First-principles data

[r2SCAN+rVV10] Hf(OMe)4 adsorbed on dried amorphous SiO2, with strained, exposed Si and 1.4 free OH per nm², coverage 0.69 per nm², reacted: split into HfC3H9O3 (on O and Si) and CH3O (on Si), 1 Hf-O bond opened (remark: this method missed its lab check; one small patch, and a learned potential made the glass; counts from the monomer, though the vapour can be largely dimers; the surface is metastable, as it has a lower form; other products may be lower): reactive adsorption energy from the gas (negative if exothermic) = -5.58 eV
[rev-vdW-DF2//r2SCAN+rVV10] AlMe3 adsorbed on bare Si(111), with adatoms and rest atoms (2×2), coverage 0.65 per nm², reacted: split into AlC2H6 (on Si) and CH3 (on Si), 1 Al-C bond opened (remark: the same calculation in r2SCAN+rVV10 missed its lab check; counts from the monomer, though the vapour can be largely dimers; other products may be lower): reactive adsorption energy from the gas (negative if exothermic) = -2.28 eV
[ωB97M-V//r2SCAN+rVV10] O3 on Cl-terminated Si0.5Ge0.5(100)-(2×1), with one Cl per dimer atom, coverage 0.82 per nm², reacted: split into 2 × O (on Si) and O (on Ge and Si), 2 O-O bonds opened (remark: not checked against measurements; one random arrangement of the alloy; other products may be lower): reactive adsorption energy from the gas (negative if exothermic) = -13.25 eV
[rev-vdW-DF2//r2SCAN+rVV10] Al(NMe2)3 adsorbed on bare anatase TiO2(101), coverage 0.86 per nm², reacted: split into AlC4H12N2 (on O and Ti) and C2H6N (on Ti), 1 Al-N bond opened (remark: not checked against measurements; counts from the monomer, though the vapour can be largely dimers; other products may be lower): reactive adsorption energy from the gas (negative if exothermic) = -3.01 eV
[HSE06-D3//r2SCAN+rVV10] HF adsorbed on GaN(0001), with NH2 on three in four of the top Ga atoms and NH3 on the rest, coverage 0.95 per nm², reacted: split into F (on Ga) and H (on N), 1 F-H bond opened (remark: not checked against measurements; the slab has an unscreened polarization field; other products may be lower): reactive adsorption energy from the gas (negative if exothermic) = -1.30 eV
[RPBE] H2S on an initially clean (100) surface of ZrN, coverage 0.73 per nm², reacted: split into SH (on Zr) and H (on Zr), 1 S-H bond opened (remark: the same calculation in r2SCAN+rVV10 missed its lab check; other products may be lower): reactive adsorption energy from the gas (negative if exothermic) = -1.38 eV
[HSE06-D3//r2SCAN+rVV10] B2H6 adsorbate on a bare m-ZrO2(-111) slab, coverage 0.75 per nm², reacted: 1 of its B on 1 O, 3 of its H on 1 Zr, 1 of its B on 1 Zr, rearranged, and in the adsorbate 1 B-H bond opened (remark: not checked against measurements; other products may be lower): reactive adsorption energy from the gas (negative if exothermic) = -1.88 eV
[ωB97M-V//r2SCAN+rVV10] Sn(NMe2)4 adsorbed on hydroxylated monoclinic HfO2(-111), with 2.3 terminal OH and 2.3 bridging OH per nm², coverage 0.76 per nm², reacted: SnC8H25N4 (with H from the surface, on Hf and O) (remark: not checked against measurements; other products may be lower): reactive adsorption energy from the gas (negative if exothermic) = -2.76 eV
[r2SCAN+rVV10] HCl on NH-terminated TiN(111), with 1 ML NH in the next-layer N sites, coverage 1.08 per nm², reacted: split into Cl (unbound) and H (on N), 1 Cl-H bond opened (remark: not checked against measurements; an idealized termination; other products may be lower): reactive adsorption energy from the gas (negative if exothermic) = -0.75 eV
[ωB97M-V//r2SCAN+rVV10] TiCl4 adsorbed on bare tetragonal SrTiO3(001) with TiO2 termination, coverage 0.83 per nm², reacted: split into Ti (on O and Sr) and 4 × Cl (on Ti), 4 Ti-Cl bonds opened (remark: not checked against measurements; the real surface's reconstruction is left out; other products may be lower): reactive adsorption energy from the gas (negative if exothermic) = -4.56 eV
[rev-vdW-DF2] bare W(110) surface with adsorbed ethanethiol, coverage 0.88 per nm², reacted: split into C2H5S (on W) and H (on W), 1 S-H bond opened (remark: the same calculation in r2SCAN+rVV10 missed its lab check; other products may be lower): reactive adsorption energy from the gas (negative if exothermic) = -3.32 eV
[vdW-DF2] AlMe2Cl adsorbed on Mo(110), with half a layer of O in threefold hollows (2×1), coverage 0.89 per nm², reacted: split into AlCH3Cl (on Mo and O) and CH3 (on Mo), 1 Al-C bond opened (remark: not checked against measurements; counts from the monomer, though the vapour can be largely dimers; other products may be lower): reactive adsorption energy from the gas (negative if exothermic) = -1.83 eV
[vdW-DF2] AlMe2(OiPr) adsorbed on bare Ti(0001), coverage 0.84 per nm², reacted: split into AlC2H5 (on Ti), H (on Ti) and C3H7O (on Ti), 1 Al-O and 1 C-H bonds opened (remark: the same calculation in r2SCAN+rVV10 missed its lab check; counts from the monomer, though the vapour can be largely dimers; other products may be lower): reactive adsorption energy from the gas (negative if exothermic) = -3.87 eV
[HSE06-D3//r2SCAN+rVV10] In(NMe2)3 adsorbed on hydroxylated bixbyite In2O3(111), with 3.4 bridging OH per nm², coverage 0.56 per nm², reacted: InC6H19N3 (with H from the surface, on In and O) (remark: not checked against measurements; counts from the monomer, though the vapour can be largely dimers; other products may be lower): reactive adsorption energy from the gas (negative if exothermic) = -3.24 eV
[ωB97M-V//r2SCAN+rVV10] XeF2 adsorbed on bare AlN(10-10), coverage 1.08 per nm², reacted: split into Xe (on Al) and 2 × F (on Al), 2 Xe-F bonds opened (remark: not checked against measurements): reactive adsorption energy from the gas (negative if exothermic) = -7.07 eV
[rev-vdW-DF2] WCl6/Ir(111), clean surface, coverage 0.98 per nm², reacted: split into WCl5 (on Ir) and Cl (on Ir), 1 W-Cl bond opened (remark: the same calculation in r2SCAN+rVV10 missed its lab check; other products may be lower): reactive adsorption energy from the gas (negative if exothermic) = -3.57 eV